According to r2SCAN, a neutral missing Cu atom in Cu8Si (copper silicide) (I4/mmm) (8h site at (0.34, 0.34, 0), Cu-rich conditions) has an E_f (unrelaxed) of 0.91 eV and a ΔM_net of 0.0 μ_B.
At the HSE06 level, brannerite-type magnesium metavanadate (20-1) (C2/m) (O termination above V, from the bulk band edges) shows a valence band maximum below the vacuum level of 10.25 eV.
At the r²SCAN with HSE06 band edges level, a substitutional O impurity at the N site in RbC4N5 (P21/c) (4e site (0.43, 0.22, 0.77), in equilibrium with the decomposition products of the host) shows an energy of formation for net charge +1 with the electron chemical potential at the VBM of 0.05 eV, an energy of formation for net charge 0 with the electron chemical potential at the VBM of 2.51 eV and an energy of formation for net charge -1 with the electron chemical potential at the VBM of 6.36 eV.
According to r2SCAN, the (010) facet of La2ZnIrO6 (lanthanum zinc iridium oxide) (P21/c) (half a layer of O termination above half a layer of O, La, O, ZnIr, O, La, 2 O, 2 O and La) has a surface relaxation Δz of the outer O atoms (relative to the slab center, outward positive) of -0.15 Å.
At the r²SCAN+U+rVV10 level, KHgCoCl6 (C2) shows a distance between the nearest cobalt and chlorine atoms of 2.15 Å, a distance between the nearest mercury and chlorine atoms of 2.29 Å and a distance between the nearest potassium and chlorine atoms of 3.18 Å.
According to r²SCAN with HSE06 band edges, a missing Se atom in AgCu2PSe4 (I-42m) (Δμ at the growth limit of lowest defect ΔH_f) (remark: further charges may be stable) has a formation energy (E_F = E_g/2) of 1.24 eV.
At the r2SCAN level, a neutral Sr vacancy in SrPd2Si2 (I4/mmm) (Sr-rich) shows a formation energy of 3.59 eV.
According to r2SCAN, a random substitutional alloy of YTa0.25Nb0.75O4 (C2/c) has a mean nearest-neighbor Nb–O bond distance of 1.89 Å and a mean nearest-neighbor Ta–O bond distance of 1.90 Å.